Calculated properties

- Mo1 Si2 (I4/mmm), Pd dissolved, element-rich limits at μi = μi(pure element) or where a vacancy formation energy reaches zero, other compounds neglected: optB86b-vdW on r²SCAN geometries (remark: the same calculation in r2SCAN missed its lab check; may not be converged with the cell's size; this route is in doubt) activation energy for Mo-vacancy-mediated diffusion at equilibrium under Mo-rich conditions, referenced to the most stable site 9.96 eV, equilibrium activation energy for diffusion by the Si vacancy mechanism, relative to its most stable site (Mo-rich limit) 2.36 eV, equilibrium activation energy for diffusion by the Mo vacancy mechanism, relative to its most stable site (Si-rich limit) 7.87 eV, activation energy for Si-vacancy-mediated diffusion at equilibrium under Si-rich conditions, referenced to the most stable site 4.39 eV
- Mo3 Si1 (Pm3̄n), Os dissolved, element-rich limits at μi = μi(pure element) or where a vacancy formation energy reaches zero, other compounds neglected: RPBE on r²SCAN geometries (remark: the same calculation in r2SCAN missed its lab check; this route is in doubt) activation energy for Mo-vacancy-mediated diffusion at equilibrium under Mo-rich conditions, referenced to the most stable site 4.75 eV, equilibrium activation energy for diffusion by the Mo vacancy mechanism, relative to its most stable site (Si-rich limit) 3.95 eV
- Mo3Al (Pm-3n), dissolved Ga, rich limits set by the pure elements or spontaneous vacancies, ignoring other compounds: PBEsol on r²SCAN geometries (remark: the same calculation in r2SCAN missed its lab check; this route is in doubt) activation energy for Mo-vacancy-mediated diffusion at equilibrium under Mo-rich conditions, referenced to the most stable site 7.66 eV, equilibrium activation energy for diffusion by the Mo vacancy mechanism, relative to its most stable site (Al-rich limit) 6.07 eV
- C1 Mo2 (Pbcn), Ti dissolved, element-rich limits at μi = μi(pure element) or where a vacancy formation energy reaches zero, other compounds neglected: RPBE on r²SCAN geometries (remark: the same calculation in r2SCAN missed its lab check) activation energy for Mo-vacancy-mediated diffusion at equilibrium under Mo-rich conditions, referenced to the most stable site 5.05 eV, equilibrium activation energy for diffusion by the Mo vacancy mechanism, relative to its most stable site (C-rich limit) 4.78 eV